Computed values

a-InGaZnO4 (6.9 OH/nm²), surface Zn atom (bonded to 4 O, and to O of the adsorbate; 2.5 Å below the adsorbate-free surface's top heavy atom) beside reacted CO2 (turned into CHO3 (with OH from the slab, on In and Zn)), 0.86 nm⁻² coverage by PBEsol ΔSCF on r2SCAN+rVV10 geometries (remark: its lab check passed, but had no case like this; one small patch, and a learned potential made the glass; the surface is metastable, as it has a lower form; other products may be lower) => core-level Zn 2p3/2 binding-energy shift (relative to the substrate's own line) 0.15 eV